Computed values

Compound	Symmetry	System	Theory	Remark	Hole mass (harmonic mean over directions) [m_e]
Al₂SeS	Pmn2₁	-	r²SCAN	-	0.975
Sb₂S₃	-	sheet, +2% in-plane uniaxial strain perpendicular to the shortest lattice vector	LDA	doubtful: the k-points may have missed a band edge, or a crossing of bands	1.745
Ga₂SrAs₂	P2₁/c	-	PBE+D3(BJ)	-	0.562
HfSnSe4	P-3m1	+1.6% biaxial strain in the (0001) plane, other dimensions held	optB88-vdW	-	0.474
SnSi₃O₈	C2/m	-	GGA-PBE	-	1.377
GaAlIn₂Se₆	P1	-	mBJ	doubtful	0.745
Mo₃WS₄Se₄	Cm	-	GFN1-xTB (tight binding)	doubtful	2.402
Ga₄P₃As	Amm2	at 3 GPa	r²SCAN	-	0.210